Computed values

r2SCAN gives Bi on Si's site at the Frank partial of vacancy type in Si (Fd-3m) (Burgers vector 1/3⟨111⟩, line along ⟨110⟩, fault plane (111), core structure: 5/7 ring, with every atom fourfold, one defect per 15.4 Å of line) (remark: this method missed its lab check) an E_b to the dislocation (E_b > 0 attractive), E_F − E_VBM = 0.15 eV of 0.76 eV and an E_b to the dislocation (E_b > 0 attractive), E_F − E_VBM = 0.54 eV of 0.82 eV. HSE06 on r2SCAN geometries gives interstitial silicon at the 90° Shockley partial with an carbon core in cubic SiC (F-43m, cubic) (Burgers vector 1/6⟨112⟩, line along ⟨110⟩, glide plane (111), core structure: glide set, with the double-period reconstruction, one defect per 12.3 Å of line) (remark: the same calculation in r2SCAN missed its lab check in Si; an electronic state is unsure) an E_b to the dislocation (E_b > 0 attractive), E_F − E_VBM = 0.55 eV of 4.25 eV and an E_b to the dislocation (E_b > 0 attractive), E_F − E_VBM = 2.23 eV of 6.56 eV.